Calculated properties

r2SCAN on r2SCAN+rVV10 geometries gives a surface Si atom (bonded to 4 O, and to O of the adsorbate; 1.3 Å below the adsorbate-free surface's top heavy atom) beside intact adsorbed Hf(OMe)4 on SiO₂ (amorphous, 4.1 surface F per nm²) (coverage 0.69 per nm²) (remark: one small patch, and a learned potential made the glass; the surface is metastable, as it has a lower form; at best metastable, as a reacted form is lower) a Si Bader charge (ground state) of 3.25 e and a QTAIM charge of Si in the presence of the core hole, including the hole's charge of 3.44 e.